First-principles data

Within ωB97X-D3(BJ), the transition state of the gas-phase reaction MoCp2 + SiH(OSiH3)3 → MoH(Si(OSiH3)3)Cp2 (singlet path; second reactant: a molecular model of a hydride; surface modeled: silica) (remark: spin-contaminated) is found to have a H-Si distance (breaking bond) of 1.48 Å, a H-Si Mayer bond order (breaking bond) of 0.89, a Mo-H distance (forming bond) of 2.46 Å, a Mo-H Mayer bond order (forming bond) of 0.09, a Mo-Si distance (forming bond) of 3.59 Å and a Mo-Si Mayer bond order (forming bond) of 0.10.